At the r2SCAN+DMFT at 600 K with a fixed double counting, paramagnetic level, NiPd9Sn2 (P-3m1) (double counting: fixed, bands: r2scan, kelvin: 600) shows a DMFT bandgap E_g in the PM phase of 0.0 eV, a largest long-time local moment (z component, paramagnetic DMFT) of 0.70 μ_B and a largest DMFT instantaneous local moment m_inst along the spin quantisation axis of 1.04 μ_B. At the r2SCAN+DMFT at 600 K with a fixed double counting, paramagnetic level, VMo3Se8 (P-6m2) shows a DMFT bandgap E_g in the PM phase of 0.0 eV, an instantaneous local moment (DFT+DMFT) of 1.84 μ_B and a DMFT local moment m_loc on long timescales of 0.58 μ_B. According to PBEsol+DMFT at 600 K with a fixed double counting, paramagnetic, FeNb4Te4 (Ibam) (double counting: fixed, bands: pbesol, kelvin: 600) has a DMFT bandgap E_g in the PM phase of 0.0 eV, a DMFT mass enhancement of 1.49, a linear specific-heat coefficient γ (DMFT, per f.u.) of 30.1 mJ/(mol K²), a largest long-time local moment (z component, paramagnetic DMFT) of 0.69 μ_B and a largest DMFT instantaneous local moment m_inst along the spin quantisation axis of 1.90 μ_B. According to r2SCAN+DMFT at 600 K with a fixed double counting, paramagnetic, Mn5NiSi6 (P3) (double counting: fixed, bands: r2scan, kelvin: 600) has a DMFT bandgap E_g in the PM phase of 0.0 eV, a largest long-time local moment (z component, paramagnetic DMFT) of 0.95 μ_B and a largest DMFT instantaneous local moment m_inst along the spin quantisation axis of 2.01 μ_B.